TlBiTiO4 (P21/c), (100) surface, against: CdTe / DFT-r2SCAN / ionisation potential from a semi-local functional: 4.96 eV / depth of the conduction band minimum below the vacuum level in semilocal DFT: 2.09 eV
HfSn2F8 (C2/m) / DFT-HSE06 / theoretical band gap E<sub>g</sub>: 5.06 eV
Mn<sub>14</sub>LiS<sub>14</sub>I (I-4) / DFT-HSE06 / cell volume per atom: 22.7 A^3/atom
Hg<sub>10</sub>MgSrSe<sub>4</sub>S<sub>8</sub> (P1), no spin / r²SCAN+rVV10 / mass density: 7.16 g/cm3 / atomization energy per atom: 2.42 eV atom⁻¹
Ru<sub>6</sub>Tl<sub>4</sub>O<sub>19</sub> (R3) / DFT-r2SCAN / G-modulus: 31 GPa / Young's modulus (Y): 80 GPa
CuLiKPO<sub>4</sub> (P3<sub>2</sub>) / DFT-r2SCAN / G-modulus: 30 GPa / Young's modulus (Y): 76 GPa
Mg15Hf16ZrN32 (P-4m2) / DFT-r2SCAN / incompressibility: 213 GPa
NbGaO<sub>4</sub> (C2/m) / DFT-HSE06 / theoretical band gap E<sub>g</sub>: 5.22 eV